DFT results

W₂Mo₂Se₃STe₄, two-dimensional structure by GGA-PBEsol (remark: doubtful: it includes the strain energy of another functional's geometry) => energy of mixing from WMoS2Te2 and WMoSe2Te2 as such sheets -1.291 meV/atom